Q: What does r2SCAN meta-GGA give for Ca₃CuAl₃Si₂ (P6̄2m)?
A: The electric field gradient V_zz at Si is -5.08 ×10²¹ V/m² and the silicon electric field gradient (EFG) asymmetry parameter is 0.00.

Task: estimate the r²SCAN+rVV10 result for PaHSeCl (R3m).
Answer: electronic DOS at the Fermi energy 0.43 per eV per atom

Task: estimate the r²SCAN+rVV10 result for Ba2CdUS6 (C2/m).
Answer: volume 26 Å3/atom

Q: What does r2SCAN meta-GGA give for MgIn₂F₄ (C2/c)?
A: The m_e* at 31° from [101] is 0.52 m₀, the electron effective mass along b is 0.88 m₀ and the m_e* at 5° from [101̄] is 1.0 m₀.

Q: What does r2SCAN meta-GGA give for FePd4Cu4 (I4/mmm)?
A: The electric field gradient V_zz at Cu is 2.09 ×10²¹ V/m², the copper electric field gradient (EFG) asymmetry parameter is 0.82, the size of the Cu NMR quadrupolar coupling C_Q is 11.1 MHz and the Cu NQR frequency ν_NQR (highest line) is 6.15 MHz.

Q: What does r2SCAN meta-GGA give for NaTl-type LiZn (Fd3̄m)?
A: The electron occupation of the 3d subshell per zinc atom is 10 and the centroid of the occupied Zn 3d PDOS (E_F = 0) is -7.28 eV.

Task: estimate the r²SCAN+rVV10 result for C₁₁H₁₆Cl₄ (P2₁).
Answer: E_f -0.2 eV atom⁻¹

Task: estimate the r2SCAN meta-GGA result for Ag₂USb₂S₆ (C2/m).
Answer: magnetization M 0.0 μB per atom

Task: estimate the r2SCAN meta-GGA result for Dy4CoCd (F-43m).
Answer: electron count per formula unit in the interstitial region 0.06

Q: What does r2SCAN meta-GGA give for MnZn (P4/nmm)?
A: The reflectance at a wavelength of 450 nm is 51 %, the reflectance at a wavelength of 550 nm is 46 %, the reflectance at a wavelength of 633 nm is 50 % and the reflectance at a wavelength of 650 nm is 52 %.

Q: What does r2SCAN meta-GGA give for BaCuInP2 (C2/m)?
A: The hydrostatic pressure coefficient of the energy gap is 15.0 meV/GPa, the theoretical bandgap volume deformation potential α_V is -0.78 eV, the theoretical dE_g^dir/d ln V is -2.22 eV and the modulus of hydrostatic compression is 51.9 GPa.

Q: What does r2SCAN meta-GGA give for Cu₂Zn (Cmcm)?
A: The abs. cross section per particle volume (small sphere in water, 400–700 nm) is 24 μm²/μm³ and the abs. cross section per particle volume (small sphere in water, 700–1350 nm) is 1.5 μm²/μm³.

Task: estimate the r²SCAN+U shifted to the HSE06 gap result for Sr₃MnTi₂O₉ (P3̄m1).
Answer: threshold energy for direct absorption of 1 per micrometer 3.83 eV, theoretical absorption edge offset above E_g 0.50 eV, threshold energy for direct absorption of 10 per micrometer 3.93 eV, linear absorption coefficient (direct transitions, 589 nm) 0.00 per μm and ideal PCE at 0.5 μm absorber thickness (direct transitions only) 0.3 %

Task: estimate the GW (G0W0@r²SCAN) result for CdZnO₂ (P4̄m2).
Answer: Z_VBM 0.69 and Z(CBM) 0.77

Q: What does r2SCAN meta-GGA give for FeCoP (P4/nmm)?
A: The interband imaginary permittivity ε″ at 3 eV is 18 and the interband imaginary permittivity ε″ at 5 eV is 8.2.

Q: What does r2SCAN meta-GGA give for ScIrAs (P6̄2m) (remark: metallic, and in good metals electrons carry most of the heat)?
A: The bulk/shear modulus ratio is 2.29, the longitudinal acoustic velocity is 5.14 km/s, the transverse elastic wave velocity v_t is 2.70 km/s, the average speed of sound is 3.02 km/s, the Debye temperature is 354 K and the lower limit of lattice thermal conductivity is 0.91 W/m·K.

Task: estimate the r2SCAN meta-GGA result for LaIn₂S₄ (Cmcm).
Answer: color coordinate L* 50, CIELAB red-green coordinate a* 0.00, CIELAB b* -13 and C*_ab 13

Task: estimate the r2SCAN meta-GGA result for ScAg₂Si₂ (I4/mmm).
Answer: interband imaginary permittivity ε″ at 3 eV 13 and interband imaginary permittivity ε″ at 5 eV 10

Task: estimate the r²SCAN+rVV10 result for C₁₈H₄₈GeSi₄ (R3).
Answer: electric field gradient V_zz at Ge 3.61 ×10²¹ V/m², germanium electric field gradient (EFG) asymmetry parameter 0.00, size of the Ge NMR quadrupolar coupling C_Q 17.1 MHz and Ge NQR frequency ν_NQR (highest line) 2.86 MHz

Task: estimate the r²SCAN+rVV10 result for Ca₃In₂Br₈ (C2/m).
Answer: electron occupation of the 5s subshell per indium atom 2.0, occupied In 5s band center relative to the valence band maximum -2.05 eV, electron occupation of the 5p subshell per indium atom 0.8, electron occupation of the 4p subshell per bromine atom 5.6 and occupied Br 4p band center relative to the valence band maximum -2.22 eV

Task: estimate the r²SCAN+U result for Li₄FeAlO₆ (C2).
Answer: mean net atomic charge of Li from Bader analysis 0.90 e, mean net atomic charge of Fe from Bader analysis 1.98 e, mean net atomic charge of Al from Bader analysis 2.58 e and mean net atomic charge of O from Bader analysis -1.36 e

Q: What does r2SCAN meta-GGA give for PtBe12 (I4/mmm)?
A: The volume is 8 Å3/atom.

Task: estimate the r2SCAN meta-GGA result for Y₂IrGe₂ (C2/m).
Answer: resistivity × MFP, worst axis 34.7 ×10⁻¹⁶ Ω m²

Task: estimate the r2SCAN meta-GGA result for CoZnIn (Pmmm).
Answer: electronic DOS at the Fermi energy 0.28 per eV per atom